formula  system  method  remark  energy relative to AbC AbbA stacking [meV per unit cell]
a bilayer of GaSe-type GaInSe2 (Se-In-Ga-Se from the bottom) on SnSe2 in AbC CaaC stacking  sites lettered from the bottom, anions in capitals, strained to a common lattice  HSE06-D3(BJ) on r2SCAN+rVV10 geometries  not checked against measurements; sensitive to the layer spacing, which this method didn't relax  128.44